Simulation summary

RPBE gives H2O adsorbed on bare cubic TaN(100), distorted (coverage 0.65 per nm², intact) (remark: the thin slab distorts; the surface is metastable, as it has a lower form; at best metastable, as a reacted form is lower in r2SCAN+rVV10) a shortest bond from adsorbate O to surface Ta of 2.35 Å.